beta-Si3N4, Tc_Si defect, charge +1, spin 1, about Cs symmetry, nucleus: Tc with 4 N at 1.83 to 1.92 Å, part of the defect and with the most spin | HSE06 (remark: transition-metal guests' couplings missed their lab check; the orbital term is left out, and may be large) | isotropic ⁹⁹Tc hyperfine coupling a -273 MHz | technetium-99 anisotropic hyperfine coupling b (A∥ = a + 2b) 37.6 MHz
1st TS for Ga-N cleavage with HF2⁻(aq) as the etching species and the Ga(OH)F(H2O)-NHGa(OH)2(H2O) cluster standing in for GaN, 3 further explicit waters, etchant at 1 mol/L, a path on which the metal first binds the new group; at this point: Ga-F forms | B3LYP-D4/C-PCM | distance between the central Ga and the leaving N 1.965 Å | magnitude of the imaginary frequency ν‡ 58 cm-1 | d(Ga–F) of the forming bond 2.706 Å | entering group–reaction centre–leaving group angle 74 deg
amorphous indium gallium oxide with an atomic In:Ga ratio of 1:1, In atom (bonded to 5 O; 3.73 Å from the defect) at an O vacancy with one H 2.1 Å away (charge -1; as H on metal; the missing O was bonded to 2 In and 1 Ga; the metals nearest to the vacant site are Ga at 1.6 Å, In at 2.0 Å, In at 2.2 Å, In at 3.7 Å and Ga at 3.7 Å) | HSE06 on r2SCAN geometries (remark: such values missed their lab check, which had only other elements; a learned potential made the glass; it may ionize in a larger cell; metals trap two of the electrons, and in HSE06 such forms are almost never as stable as charge +1) | ¹¹⁵In C_Q 245 MHz
the gas-phase protolysis SiBr4 + CH3SH → SiBr3SCH3 + HBr | PBE0-D3(BJ)//ωB97X-D3(BJ) (remark: the same calculation in ωB97M-V missed its lab check on activation energies; part of the path wasn't followed, so the barrier may be higher) | ΔH‡(298 K) relative to separated reactants on the singlet surface 89.2 kJ mol⁻¹
HfN (Fm-3m), cleavage on the (111) plane, cut between atomic planes 1.31 Å apart, with N outermost on one side and Hf on the other | PBEsol on rescaled r2SCAN geometries (remark: not checked against measurements; may be of another magnetic state) | relaxed cleavage energy (sum over both faces, 1×1 cell) 6.18 J/m² | unrelaxed cleavage energy (total for both faces) 9.55 J/m² | ideal cleavage strength (rigid separation, estimated at the opening where the r2SCAN stress peaks) 58.0 GPa
C dangling bond (backed by three C) with added H near the interface of SiO2 on diamond(111), 0.9 Å into the diamond from interface 2 | HISS (remark: one site in one model; a lower structure may be missing; not checked against measurements) | H binding energy at fixed charge state q = 0 (free-atom reference, positive = bound) 4.53 eV | binding energy (positive if bound) relative to a free H atom (Fermi level at the VBM of diamond) 4.40 eV | binding energy (positive if bound) relative to a free H atom (Fermi level at mid-gap of diamond) 4.53 eV | binding energy (positive if bound) relative to a free H atom (Fermi level at the CBM of diamond) 2.25 eV
porous low-k organosilicate glass (SiCOH) with two methyl groups per three Si atoms (simulated as Si27C18O45H54), reaction Si-O + CH3OH → Si-OCH3 + H-O of one molecule with one Si-O bond, one representative site, d(Si–O) = 1.62 Å, ∠Si–O–Si = 150°, attacked Si bound to 3 O + 1 C, leaving O to 2 Si | PBE0-D3(BJ) on r2SCAN+rVV10 geometries (remark: not checked against measurements; the glass is a bond-switching model) | energy of the molecular precursor state relative to the gas-phase molecule plus the empty glass -0.37 eV
Cu3Sn (Pmmn), (100) surface, D0a structure, axes b < c < a, 16.4 Å slab, with a stepped cut in a cell of 4.28 × 9.56 Å, for the Sn atom 0.81 Å below the outermost atom | r²SCAN | Bader charge 0.26 e | shortest tin-copper distance 2.623 Å
W2N (I41/amd, No. 141), interstitial vanadium diffusion | PBEsol on r2SCAN geometries (remark: not checked against measurements; the host's order may not be its lowest) | migration energy along [010] 0.27 eV | activation energy for migration in three dimensions 0.69 eV | formation energy of the highest transition state for V migration, referenced to bulk V 6.12 eV
HfO2 (Pca21, No. 29), Zr_Hf–Y_Hf center, defect charge 0, electron spin 1/2, point symmetry ~C1 | PBEsol on HSE06 geometries (remark: the electron may be partly the host's own) | sum of Hf atomic spin populations -0.03 electrons | sum of O atomic spin populations 1.03 electrons | sum of Y atomic spin populations 0.00 electrons | sum of Zr atomic spin populations 0.00 electrons
CdTe (F-43m) with N on 3.12% of the Te sites (4.5×10²⁰ cm⁻³), periodic array of neutral dopants, at the undoped r2SCAN+rVV10 lattice, no spin-orbit coupling | r²SCAN (remark: not checked against measurements) | ratio of doped to pristine band group velocity at the Fermi level, with supercell folding corrected for 0.94 | spectral weight retained by the unfolded band at E_F 92 % | N character of the band at the Fermi surface 1.7 % | contribution of the replaced host atom to the band at the Fermi surface before doping 2.6 %
the gas-phase ligand exchange HfI4 + GeH4 → HfHI3 + GeH3I | CCSD(T)//ωB97X-D3(BJ) (remark: not checked against measurements; the saddle lies below the separated products; its basis overbinds saddles with such heavy atoms, so the barrier is probably too low) | ΔH‡(298 K) relative to separated reactants on the singlet surface 120.7 kJ mol⁻¹